{"formula": "a shorted capacitor of polar (Pca21) Hf0.5Zr0.5O2 (001) between Ti-ended TiN(111) electrodes", "case": "8 cation planes thick, ordered alloy, rock-salt TiN strained to fit the film, single domain, polarization counted from cubic fluorite, with Ge in place of all the outermost cations at its top interface, polarized toward the top interface, planes counted from the interface that the polarization points away from", "xc": "r²SCAN+rVV10", "remark": "not checked against measurements; an interface reacted", "average cation charge from Bader analysis in cation layer 7 [e]": 2.66, "average cation charge from Bader analysis in cation layer 8 [e]": 0.85}